[r2SCAN meta-GGA] monoclinic Zr3Se2SH3Cl3 [Cm] (remark: doubtful: it includes the strain energy of another functional's geometry): energy of mixing from ZrSHCl and ZrSeHCl in the R3m structure = -0.136 meV/atom